| Crystal | Symmetry | Case | Functional | Remark | Result | measured |
|---|---|---|---|---|---|---|
| Ag2GeSTe2 | Cmc21 | (100) surface, 13.0 Å film | DFT-HSE06 | - | calculated band gap 1.19 eV | - |
| scandium tantalate | P2/m | nanosheet, 1 layer thick | HISS+SOC | - | ionization potential (IP) 9.82 eV | - |
| HfMoO4 | I41/amd | (110) surface, film thickness 5.3 Å | DFT-HSE06 | - | ionization potential (IP) 5.00 eV | - |
| CsSnF3 | Pnma | (010) surface, 9.0 Å film | HISS+SOC | - | calculated band gap 5.28 eV | - |
| ordered In0.625Ga0.375Te0.5Se0.5 | Pm | S-on-Te substitution (site 4 of 4), 1 out of 8 | HSE06+D3(BJ) | doubtful | calculated max. energy gap near EF 1.010 eV | - |
| Ag4Cu | Pmmm | (110) surface, film thickness 9.1 Å | DFT-r2SCAN | - | mean NN distance 2.744 Å; vertical distance between the film's topmost and bottommost nuclei 7.045 Å; min. internuclear distance 2.591 Å | - |
| La4SnSe3 | I4/mmm | - | DFT-r2SCAN | - | a 6.248 Å; unit-cell parameter c 12.49 Å | - |
| ordered Sn0.25Ge0.75O2 | Cmmm | - | DFT-r2SCAN | - | a 6.320 Å; b lattice parameter 6.413 Å; unit-cell parameter c 5.935 Å | - |
| Ba2GeBi2 | C2/m | (010) surface, 9.2 Å film | DFT-r2SCAN | - | ionization potential (IP) 3.32 eV | - |
| Fe3CoNi12 | P4/mmm | - | DFT-PBEsol | - | elastic stiffness c13 181.8 GPa; elastic stiffness c33 320.1 GPa; elastic stiffness c44 151.6 GPa; maximum atom-resolved spin moment 2.861 Bohr magnetons; Voigt-Reuss-Hill Poisson ratio ν_VRH 0.291 | - |
| IrCu | P4/nmm | (001) surface, film thickness 14.0 Å | r²SCAN+SOC | - | density of electronic states g(E) within roughly 0.2 eV on either side of the Fermi level 1.005 states/eV per atom | - |
| magnesium orthosilicate | P-3m1 | B-on-Si substitution, 1 out of 6 | r²SCAN+rVV10 | - | energy of substitution 4.20 eV | - |
| SrMg2Rh | R3m | (11-20) surface, 11.5 Å film | DFT (LDA) | doubtful: it includes the strain energy of another functional's geometry | γ_surf 0.87 J m⁻² | - |
| Zr2CuSi4 | Cmcm | (001) surface, film thickness 5.5 Å | DFT (LDA) | - | vacuum work function 4.59 eV | - |
| IrSn3Pb | Aem2 | - | DFT-r2SCAN | - | density of electronic states g(E) within roughly 0.4 eV on either side of the Fermi level 0.354 states/eV per atom; mixing energy relative to IrSn4 and IrPb4 in the P4/nbm structure 14.83 meV atom⁻¹ | - |
| Nb6CuAs2 | P-62m | - | DFT-r2SCAN | - | density of electronic states g(E) within roughly 0.4 eV on either side of the Fermi level 0.779 states/eV per atom; Γ-point frequency of the computational cell's topmost phonon branch 292.1 1/cm | - |
| manganese(II) oxide | P-62m | - | DFT-HSE06 | doubtful | calculated band gap 0.44 eV | MnO (manganosite, Fm-3m): band gap = 3.6 eV |
| Hf5Zr3Pt2Cu2 | Cm | - | MACE-MPA-0 (machine-learned potential) | - | formation energy -0.46 eV/atom | - |
| ordered In0.6Ga0.4P0.2Sb0.8 | R3m | Bi-on-Sb substitution (site 2 of 4), 1 out of 16 | DFT (LDA) | doubtful: it includes the strain energy of another functional's geometry | energy of substitution 0.29 eV | - |
| ordered In0.6Ga0.4As0.6Sb0.4 | F222 | Fe-on-Ga substitution, 1 out of 6 | r²SCAN+rVV10 | - | calculated ε(lowest unoccupied) − ε(highest occupied) 0.000 eV | - |
| LaScNi2Sn2 | C2/m | neutral Sc vacancy, 24-atom simulation cell, with respect to the elemental phases | DFT-HSE06 | doubtful: it includes the strain energy of another functional's geometry | energy of formation 3.41 eV | - |
| Ca2Ir2Ni | Immm | (100) surface, film thickness 4.3 Å | DFT-r2SCAN | - | calculated band gap 0.00 eV | - |
| Fe2Co | I4/mmm | Mn substituting for Co, 1 in 9 | DFT-r2SCAN | - | density of electronic states g(E) within roughly 0.4 eV on either side of the Fermi level 0.407 states/eV per atom; spin polarization near the Fermi level -31.80 %; maximum atom-resolved spin moment 2.995 Bohr magnetons | - |
| Ca2Pt4ZnSi3 | P-4m2 | neutral Ca-on-Zn antisite defect, supercell size: 40 atoms | DFT-r2SCAN | - | average outward displacement of the defect's nearest neighbors 0.158 Å; largest host-atom relaxation distance 0.163 Å | - |
| LaPdP | P63/mmc | Pt substituting for Pd, 1 in 8 | optB88-vdW | doubtful: it includes the strain energy of another functional's geometry | energy of substitution -0.22 eV | - |
| ordered NbWS2.5Se1.5 | Pm | Cl-on-S substitution (site 2 of 5), 1 out of 10 | HSE06+D3(BJ) | - | density of electronic states g(E) within roughly 0.4 eV on either side of the Fermi level 0.303 states/eV per atom | - |
| Ta3WSe8 | Cm | sheet, 2 layers | r²SCAN+D3(BJ) | - | mean NN distance 2.560 Å; vertical distance between the top and bottom atoms 9.831 Å; mean spacing of neighbouring layers 6.449 Å | - |
| TaNb2MoSe8 | Pmm2 | neutral Se vacancy (site 1 of 4), 24-atom simulation cell, with respect to the elemental phases | PET-MAD-S 1.6 (machine-learned potential) | doubtful: it includes the strain energy of another functional's geometry | energy of formation 2.61 eV | - |
| TaCo4Ag | F-43m | Au-on-Ag substitution, 1 out of 4 | DFT (LDA) | - | density of electronic states g(E) within roughly 0.4 eV on either side of the Fermi level 1.387 states/eV per atom; spin polarization near the Fermi level -38.33 %; total magnetic moment per cell 8.881 Bohr magnetons; maximum atom-resolved spin moment 0.637 Bohr magnetons | - |
| gallium fluoride | Cmcm | neutral F vacancy (site 4 of 4), supercell size: 24 atoms | DFT (LDA) | - | total magnetic moment per cell 0.959 Bohr magnetons; maximum atom-resolved spin moment 0.262 Bohr magnetons | - |
| palladium silicide | Fm-3m | - | vdW-DF3-opt2 | doubtful: it includes the strain energy of another functional's geometry | formation energy -0.58 eV/atom | Pd2Si (P-62m): formation enthalpy = -240.2 kJ/mol |
| AgCuAl2Se4 | I-42m | (100) surface, film thickness 11.2 Å | r²SCAN+D3(BJ) | - | EA 4.84 eV | - |